With RPBE, we obtain for diffusion of the Si self-interstitial along the Σ9 (221)[1-10] symmetric tilt grain boundary in fluorite CoSi2 (remark: not checked against measurements; the defect's lowest form includes an antisite, and might come apart) a defect segregation energy with respect to bulk CoSi2 (negative = bound) of -0.31 eV.
Calculations on diffusion of the interstitial O along the coincidence interface of Si-terminated CoSi2(111) with Ta-terminated WC-type TaN(0001) (7:12 coincidence cell, rotation angle 10.9°, TaN strained by -2.2% and -2.2%) with r2SCAN (remark: this method missed its lab check; an idealized interface) yield a defect segregation energy with respect to bulk CoSi2 (negative = bound) of -1.56 eV.